Computed values

Formula, Symmetry, Method, Result
LaAuZn₂Ge, I4mm, DFT (PBEsol), min. optical phonon freq. at Γ (imag. as negative) 63.00 cm⁻¹; e-ph resistivity at room temperature (I ∥ ab) 23.63 uOhm cm; c-axis electron-phonon resistivity at room temperature 29.46 uOhm cm; dimensionless electron–phonon coupling λel-ph 0.445; electronic mean free path at room temperature 6.957 nm
RhSn₂, Fm-3m, WC, min. optical phonon freq. at Γ (imag. as negative) 141.6 cm⁻¹